First-principles data

formula; system; theory; remark; energy relative to AbbA BcB stacking [meV per unit cell]; interlayer distance between facing atomic planes [Å]; change in electrostatic potential from the bottom vacuum to the top vacuum [mV]
a parallel bilayer of H-WTe2 on GaS in AbbA AbA stacking; sites lettered from the bottom, anions in capitals, strained to a common lattice; DFT-LDA; not checked against measurements; 52.72; 3.941; 10.6